Computed values

At the PBEsol ΔSCF on r²SCAN+rVV10 geometries level, a surface Hf atom (bonded to 6 O and H; 1.6 Å below the adsorbate-free surface's top heavy atom; one of 2 alike) beside intact adsorbed Si2H6 on surface-hydroxylated m-HfO₂(-111) (2.3 OH_t and 2.3 OH_br per nm²) (at a coverage of 0.76/nm²) (remark: its lab check passed, but had no case like this; less sure for a transition metal in a compound) shows a core-level Hf 4f7/2 binding-energy shift (relative to the substrate's own line) of 0.01 eV.
According to HSE06 ΔSCF on r²SCAN+rVV10 geometries, a Hf atom (in C12H16HfN; bonded to N and 10 C, and to O of the surface) of the adsorbed product of the step O-Hf(MeCp)2(OMe)* + NH3 → O-Hf(MeCp)2(NH2)* + MeOH (earlier: Hf(MeCp)2Me(OMe) binds at O-H and loses Me as CH4) on α-cristobalite SiO₂(101) surface with 4.9 single silanol groups per nm² (at a coverage of 0.61/nm²) (remark: not checked against measurements; the product may have lower forms; less sure for a transition metal in a compound) has a core-level Hf 4f7/2 binding-energy shift (relative to Hf bonded to O and 11 C in gaseous Hf(MeCp)2Me(OMe)) of 0.80 eV.